formula  space group  case  functional  remark  result
Zr2IClBr4  Cm, #8  -  HSE06+D3  -  average volume per atom 34 Å³/atom
Sr8TiRuO12  R-3  -  DFT-r2SCAN  -  magnetic moment per atom 0.1 μB per atom
GaAl4N4As  I-4m2, #119  +3% strain applied along the [001] axis  r2SCAN+rVV10  -  N(E) within ~0.2 eV of E_F 0.107 states/eV per atom; E_strained − E_unstrained 4.795 meV/atom; σ (uniaxial, tension positive) 4.103 GPa
MoMnCu6  P-6m2  -  MACE-MPA-0 (machine-learned potential)  not the ground state  K_0 142 GPa
Cu2NiTi  F-43m, #216  -  DFT (LDA)  -  computed band gap 0.0 eV
AlIn3GaN5  R3m, #160  -  DFT-PBEsol  -  K_0 152 GPa
Ni2Cu  P-3m1  -1.5% biaxial strain in the (0001) plane  revTPSS  -  average volume per atom 10 Å³/atom
Al5FeTi4  P4/mmm, #123  -  PET-OMat-S (machine-learned potential)  -  E_f -0.4 eV/atom